## monoclinic Hf2 S6 Te1 in C2/m, T/K = 300
r²SCAN+rVV10 results
frequency ω at which the normalized cumulative κ_L reaches 50%: 33 cm-1
frequency ω at which the normalized cumulative κ_L reaches 90%: 111 cm-1

## cubic Hg1 In2 S4 in Fd-3m
r²SCAN results
ΔE_f: -0.64 eV per atom

## θ-Al2O3 in C2/m, holes in the valence band
HSE06 with spin–orbit coupling results
Seebeck coefficient S at T = 300 K and doping concentration 1e+18 cm⁻³: 666 uV/K
Seebeck coefficient S at T = 300 K and doping concentration 1e+19 cm⁻³: 467 uV/K
Seebeck coefficient S at T = 300 K and doping concentration 1e+20 cm⁻³: 270 uV/K
Seebeck coefficient S at T = 300 K and doping concentration 1e+21 cm⁻³: 96 uV/K

## Hf(H2PO4)(PO4)·2H2O in P21
r²SCAN results
remark: signs depend on the cell's orientation
nonlinear optical coefficient d22: -0.27 pm/V
nonlinear optical coefficient d16: 0.13 pm/V
nonlinear optical coefficient d23: -0.05 pm/V
nonlinear optical coefficient d14: -0.02 pm/V

## orthorhombic Al2 In1 N3 in Cmc2_1, T/K = 600
r²SCAN results
median free path ℓ of the phonons that carry heat: 250 nm
median phonon group velocity (heat-carrying modes): 4.2 km s⁻¹
median relaxation time of heat-carrying phonons: 57 ps

## orthorhombic In2 P4 Sr3 in Pnnm
r²SCAN with spin–orbit coupling results
remark: The undoped crystal's own electrons and holes change the coefficient by 10 μV/K or more up to 10¹⁸ per cm³ at 900 K, and the second set's often at heavier doping and lower temperature too. Those values hang on the gap, and on giving electrons and holes the same relaxation time. r2SCAN usually makes a gap too narrow. HSE06 gives these bands a gap of 1.33 eV
undoped thermopower S at 600 K with relaxation time inversely proportional to the DOS: -707 uV/K
undoped thermopower S at 900 K with relaxation time inversely proportional to the DOS: -457 uV/K

## MgTe in Fm-3m
r²SCAN+rVV10 and r²SCAN results
wavenumber of the most intense infrared band: 152 cm-1
integrated intensity of the strongest infrared absorption band: 1006 km/mol
total infrared intensity: 1006 km/mol
highest LO frequency of the IR-active modes: 258 cm-1
experimental value: MgTe (phase not stated): zone-centre LO phonon = 292 cm⁻¹ (300 K, Raman spectroscopy)

## orthorhombic Cu1 Ir2 La2 in Immm
PBEsol with spin–orbit coupling results
free-carrier plasma frequency: 3.8 eV
Fermi-surface rms of the electron group velocity: 0.43 ×10⁶ m/s
logarithmic average phonon frequency ω_log: 8.2 meV
Allen–Dynes root-mean-square phonon frequency ω_2: 9.9 meV
λ⟨ω²⟩: 61 meV²
energy below which phonons contribute 50% of the EPC constant λ: 8.2 meV

## monoclinic Ba1 O8 P2 Si1 in C2/m
r²SCAN results
Fröhlich coupling constant α_h: 6.4
dimensionless Fröhlich coupling strength for conduction electrons: 2.8

## Y6O5F8 in C222
r²SCAN results
P_sp: 0.0 μC cm⁻²

## tetragonal O4 W1 Zr1 in I4_1/amd
r²SCAN+U results
r.m.s. amplitude of thermal vibration of Zr along the c-axis at T = 298 K: 0.056 Å
rms displacement of Zr perpendicular to c at 298 K: 0.056 Å
r.m.s. amplitude of thermal vibration of W along the c-axis at T = 298 K: 0.048 Å
rms displacement of W perpendicular to c at 298 K: 0.047 Å
r.m.s. amplitude of thermal vibration of O along the c-axis at T = 298 K: 0.064 Å
rms displacement of O perpendicular to c at 298 K: 0.063 Å

## monoclinic O6 Pd1 V2 in C2/c, T/K = 600
r²SCAN results
frequency ω at which the normalized cumulative κ_L reaches 50%: 71 cm-1
frequency ω at which the normalized cumulative κ_L reaches 90%: 691 cm-1